Calculated properties

CrZn₈ (space group I4/mmm) was studied in SevenNet-0 (machine-learned potential), where its formation enthalpy equals 0.01 eV atom⁻¹. Cu2Ni3Ge2 (space group R-3m) was studied in DFT (r2SCAN), where its formation enthalpy equals -0.13 eV atom⁻¹.